DFT results

cubic BaO (barium oxide) [F-43m] was studied in hybrid DFT (HSE06) (remark: doubtful: it includes the strain energy of another functional's geometry), where its ΔE relative to P63mc equals -22.81 meV per atom. triclinic AsIn3S4Zn [P1] was studied in DFT-PBEsol, where its bulk modulus B equals 30 GPa. trigonal Cu2AgSn2 intermetallic [P-3m1] was studied in DFT-PBEsol, where its bulk modulus B equals 86 GPa. Within PBEsol on HSE06 bands+SOC, rhombohedral STeW [R3m] is found to have an isotropically averaged electron mobility μe at 300 K of 327.7 cm2/V·s, an electron mobility in the ab plane at 300 K of 351.2 cm2/V·s, a 300 K electron mobility along the crystallographic c-axis of 280.6 cm2/V·s, a μh (300 K, directional average) of 166.3 cm2/V·s, a hole mobility within the (001) plane at 300 K of 205.0 cm2/V·s and a 300 K hole mobility along the crystallographic c axis of 88.79 cm2/V·s. Within WC, awaruite (FeNi3) is found to have a total magnetic moment per atom of 1.2 Bohr magnetons per atom. Experimentally, it has a saturation moment per atom of 1.22 μB (single crystal, 300 K, atomically ordered, volume magnetization). Within DFT-PBEsol, rhombohedral AsI6Li2Tl [R-3] (-1% uniaxial strain along [0001]) is found to have a calculated VBM–CBM gap of 1.8 eV. Within DFT (r2SCAN), cubic LaNi4In intermetallic [F-43m] is found to have a D(E) averaged from about 0.2 eV below to about 0.2 eV above EF of 0.568 states/eV per atom. trigonal Pt2CuB (platinum copper boride) [P-3m1] was studied in DFT (LDA), where its D(E) averaged from about 0.2 eV below to about 0.2 eV above EF equals 0.208 states/eV per atom and its mean magnitude of the group velocity on the Fermi surface equals 6.488 10⁵ m/s. tetragonal YCo2Ge2 (yttrium cobalt germanide) [I4/mmm] (+3% biaxial strain in the (001) plane) was studied in MACE-MPA-0 (machine-learned potential), where its strain energy equals 16.29 meV per atom and its average of the two in-plane principal stresses (tension taken as positive) equals 5.310 GPa. rhombohedral K4ZnSb2 (potassium zinc antimonide) [R-3m] (+2% biaxial strain in the (10-10) plane) was studied in vdW-DF2, where its cell volume per atom equals 46 Å3/atom. Ca3Ga2O6 [I4/mmm] (at 3 GPa) was studied in DD-r2SCANH, where its calculated VBM–CBM gap equals 4.7 eV. rhombohedral ZnHfO3 (zinc hafnium oxide) [R3c] was studied in hybrid DFT (HSE06), where its calculated VBM–CBM gap equals 5.4 eV.